First-principles data

MACE-MPA-0 (machine-learned potential) run on Na2Te2AsPO10 in P1, triclinic finished: bulk modulus B0 = 32 GPa
vdW-DF3-opt2 run on Cd5S2Se3 in R3m, rhombohedral, (11-20) surface, 4.2 Å thick film finished: calculated band gap Eg = 1.8 eV
DSH run on GaBAs2 in Fmm2, orthorhombic finished: calculated max. energy gap near EF = 1.270 eV, calculated ε(lowest unoccupied) − ε(highest occupied) = 1.270 eV
HSE12s run on Sc2In2AlGa2N7 in Cm finished: calculated band gap Eg = 3.2 eV